Formula; Theory; Result
Si/TiN(100) (single adatom, bare surface); r2SCAN+rVV10; "distance to the nearest N atom (at its lowest site) 1.80 Å; height above the clean surface's outermost atom (at its lowest site) 1.64 Å; Bader charge (at its lowest site) 0.08 e; magnitude of its Hirshfeld spin moment (at its lowest site) 0.00 μB"
Cu/GaN(101̄0) (single adatom, bare surface); r2SCAN+rVV10; "distance to the nearest N atom (at the easiest hop's saddle) 2.30 Å; height above the clean surface's outermost atom (at the easiest hop's saddle) 1.18 Å; Bader charge (at the easiest hop's saddle) 0.28 e; magnitude of its Hirshfeld spin moment (at the easiest hop's saddle) 0.30 μB"